Computed values

We ran Boltzmann equation in r²SCAN+U on Mg₁₅CoO₁₆ (P4/mmm, tetragonal) and found that its mean phonon Γ/ω at room temperature (r2SCAN+U BTE) is 0.80 %. We ran Boltzmann equation in r²SCAN+U on Fe₃O₂F₄ (P4₂/mnm, tetragonal) (temperature: 300, grain: 50) and found that its mean phonon Γ/ω at room temperature (r2SCAN+U BTE) is 1.76 % and its wave-like tunneling fraction of the lattice thermal conductivity at room temperature from the Boltzmann transport equation with r2SCAN+U is 6.46 %. When Mn3NF3 (Pm-3m) (temperature: 300) is calculated with Boltzmann equation in r²SCAN+U, the mean phonon Γ/ω at room temperature (r2SCAN+U BTE) is 4.42 % and the wave-like tunneling fraction of the lattice thermal conductivity at room temperature from the Boltzmann transport equation with r2SCAN+U is 8.00 %. When Tl₂MoO₄ (C2, monoclinic) (temperature: 300) is calculated with Boltzmann equation in r²SCAN+U, the mean phonon Γ/ω at room temperature (r2SCAN+U BTE) is 55.8 %. We ran Boltzmann equation in r²SCAN+U on Cu₂InMoO₄ (R3̄m, rhombohedral) (temperature: 300) and found that its mean phonon Γ/ω at room temperature (r2SCAN+U BTE) is 0.87 % and its wave-like tunneling fraction of the lattice thermal conductivity at room temperature from the Boltzmann transport equation with r2SCAN+U is 0.62 %. We ran Boltzmann equation in r²SCAN+U on CrMoSiO₆ (P4₂nm, tetragonal) (temperature: 300) and found that its mean phonon Γ/ω at room temperature (r2SCAN+U BTE) is 0.72 % and its wave-like tunneling fraction of the lattice thermal conductivity at room temperature from the Boltzmann transport equation with r2SCAN+U is 1.21 %. When MgVO₂ (R3̄m, rhombohedral) (temperature: 300) is calculated with Boltzmann equation in r²SCAN+U, the mean phonon Γ/ω at room temperature (r2SCAN+U BTE) is 0.62 % and the wave-like tunneling fraction of the lattice thermal conductivity at room temperature from the Boltzmann transport equation with r2SCAN+U is 0.53 %. When layered LiCrO₂ (R3̄m, rhombohedral) (temperature: 300, grain: 20) is calculated with Boltzmann equation in r²SCAN+U, the mean phonon Γ/ω at room temperature (r2SCAN+U BTE) is 2.38 % and the wave-like tunneling fraction of the lattice thermal conductivity at room temperature from the Boltzmann transport equation with r2SCAN+U is 1.57 %. When W₃O₈ (P2₁, monoclinic) (temperature: 300) is calculated with Boltzmann equation in r²SCAN+U, the mean phonon Γ/ω at room temperature (r2SCAN+U BTE) is 6.72 % and the wave-like tunneling fraction of the lattice thermal conductivity at room temperature from the Boltzmann transport equation with r2SCAN+U is 72.10 %. When MnGe(BO3)2 (R-3) (temperature: 300) is calculated with Boltzmann equation in r²SCAN+U, the mean phonon Γ/ω at room temperature (r2SCAN+U BTE) is 1.01 % and the wave-like tunneling fraction of the lattice thermal conductivity at room temperature from the Boltzmann transport equation with r2SCAN+U is 2.04 %. We ran Boltzmann equation in r²SCAN+U+rVV10 on Ni₂TiO₄ (Fd3̄m, cubic) (temperature: 300) and found that its mean phonon Γ/ω at room temperature (r2SCAN+U BTE) is 1.21 % and its wave-like tunneling fraction of the lattice thermal conductivity at room temperature from the Boltzmann transport equation with r2SCAN+U is 2.17 %. When CuO (C2/c, monoclinic) (temperature: 300) is calculated with Boltzmann equation in r²SCAN+U, the mean phonon Γ/ω at room temperature (r2SCAN+U BTE) is 0.76 % and the wave-like tunneling fraction of the lattice thermal conductivity at room temperature from the Boltzmann transport equation with r2SCAN+U is 0.52 %. We ran Boltzmann equation in r²SCAN+U on CuCrO₂ (P6₃/mmc, hexagonal) (temperature: 300, grain: 1000) and found that its mean phonon Γ/ω at room temperature (r2SCAN+U BTE) is 0.82 % and its wave-like tunneling fraction of the lattice thermal conductivity at room temperature from the Boltzmann transport equation with r2SCAN+U is 0.33 %. We ran Boltzmann equation in r²SCAN+U on MgCo₂MnO₆ (R3, rhombohedral) (temperature: 300) and found that its mean phonon Γ/ω at room temperature (r2SCAN+U BTE) is 0.55 % and its wave-like tunneling fraction of the lattice thermal conductivity at room temperature from the Boltzmann transport equation with r2SCAN+U is 0.45 %.